Simulation summary

Ni3Au3Sn2 [Pmm2]
functional: GGA-PBEsol
density of states within about 0.2 eV of the Fermi energy: 0.586 states/eV per atom

CuInSn2 [P-3m1]
functional: WC
density of states within about 0.2 eV of the Fermi energy: 0.366 states/eV per atom
Fermi velocity averaged over the Fermi surface: 9.101 10⁵ m/s

ZrTaC2 [P4/mmm]
functional: GGA-PBE
density of states within about 0.2 eV of the Fermi energy: 0.287 states/eV per atom
Fermi velocity averaged over the Fermi surface: 7.480 10⁵ m/s

Ni3Ga [Pm-3m]
functional: AM05
density of states within about 0.2 eV of the Fermi energy: 0.974 states/eV per atom
Fermi velocity averaged over the Fermi surface: 2.279 10⁵ m/s
spin polarization P close to the Fermi level: -39.87 %
largest local magnetic moment (spin contribution): 0.257 μ_B